We ran SevenNet-0 (machine-learned potential) on CoNiSi4 [P4/mmm] (+1% biaxial strain parallel to (001)) and found that its energy relative to the unstrained cell is 0.586 meV/atom and its mean in-plane stress, positive in tension is 0.792 GPa.
When ordered Ge0.3Si0.7 [R3m] (-1.5% biaxial strain parallel to (0001)) is calculated with PBE, the energy relative to the unstrained cell is 6.181 meV/atom and the mean in-plane stress, positive in tension is -3.112 GPa.
When ordered Ba0.5Sr0.5ZrO3 [P4/mmm] (+1.2% biaxial strain parallel to (001)) is calculated with PBEsol, the energy relative to the unstrained cell is 4.360 meV/atom and the mean in-plane stress, positive in tension is 4.225 GPa.
We ran r2SCAN on SiC [I-4m2] (-1% biaxial strain parallel to (001)) (remark: doubtful) and found that its energy relative to the unstrained cell is 1.399 meV/atom.
We ran MACE-MPA-0 (machine-learned potential) on ordered Sn0.25Ge0.25Si0.5O2 [Pm] (+2.4% uniaxial deformation along [001]) and found that its energy relative to the unstrained cell is 3.826 meV/atom and its uniaxial stress, positive in tension is 5.381 GPa.
We ran PET-OMat-S (machine-learned potential) on ordered Zr0.5Ti0.5O2 [P2_1] (-3% uniaxial deformation along [010]) and found that its energy relative to the unstrained cell is 7.711 meV/atom and its uniaxial stress, positive in tension is -7.461 GPa.
We ran PBE on ordered Ba1.5Sr0.5ZrO4 [Amm2] (+3% strain along [001], no Poisson relaxation) and found that its energy relative to the unstrained cell is 7.986 meV/atom and its uniaxial stress, positive in tension is 4.585 GPa.
When ordered Hf0.5Zr0.5 [P-6m2] (-3% biaxial strain parallel to (0001)) is calculated with PET-OMat-S (machine-learned potential), the energy relative to the unstrained cell is 23.88 meV/atom and the mean in-plane stress, positive in tension is -5.591 GPa.
We ran PET-OMAD-S (machine-learned potential) on CdZn4S4Te [R3m] (+1% biaxial strain in the (0001) plane) and found that its energy relative to the unstrained cell is 1.648 meV/atom and its mean in-plane stress, positive in tension is 1.189 GPa.
We ran PET-OMat-S (machine-learned potential) on Ni4ZnO5 [Immm] (-0.75% biaxial strain parallel to (001)) and found that its energy relative to the unstrained cell is 1.018 meV/atom and its mean in-plane stress, positive in tension is -2.318 GPa.
We ran r2SCAN on Ru5Cu2Al7 [P4/mmm] (+2.4% biaxial strain in the (001) plane) (remark: doubtful) and found that its energy relative to the unstrained cell is 16.38 meV/atom.
When 8H-ZnS [P63mc] (-3% biaxial strain in the (0001) plane) is calculated with Stillinger-Weber (force field), the energy relative to the unstrained cell is 17.31 meV/atom and the mean in-plane stress, positive in tension is -5.795 GPa.
When Zn2SSe [P-4m2] (+1% biaxial strain in the (001) plane) is calculated with PBEsol, the energy relative to the unstrained cell is 1.120 meV/atom and the mean in-plane stress, positive in tension is 0.806 GPa.
When ordered Sn0.25Ge0.75O2 [C2/m] (-1% uniaxial deformation along [001]) is calculated with rigid-ion Morse (force field), the energy relative to the unstrained cell is 0.955 meV/atom and the uniaxial stress, positive in tension is -3.011 GPa.
When InPS4 [I-4] (+0.75% biaxial strain parallel to (100)) is calculated with r2SCAN, the energy relative to the unstrained cell is 0.417 meV/atom and the mean in-plane stress, positive in tension is 0.353 GPa.
We ran rev-vdW-DF2 on SnPtTe4 [P2/m] (-2% biaxial strain parallel to (010)) and found that its energy relative to the unstrained cell is 7.165 meV/atom and its mean in-plane stress, positive in tension is -2.186 GPa.